DFT-r2SCAN run on RhZn8 (I4/mmm) finished: E_f = -0.15 eV/atom